Lu6As3Sb2Bi (space group C2/m) by r²SCAN => avg. NN distance at the Lu site (6 neighbors) 2.953 Å
MnLuLi2Se4 (space group P2/m) by r²SCAN => avg. NN distance at the Lu site (6 neighbors) 2.771 Å
LuInGe2O7 (space group C2/m) by GGA-PBEsol => avg. NN distance at the Lu site (6 neighbors) 2.225 Å
LuLiNaSbS4 (space group P2/m) by HSE06 => avg. NN distance at the Lu site (6 neighbors) 2.685 Å